Simulation summary

r2SCAN meta-GGA run on Mg5AuGa4 (P4/mmm) finished: resistivity times mean free path along worst axis = 9.66 ×10⁻¹⁶ Ω m²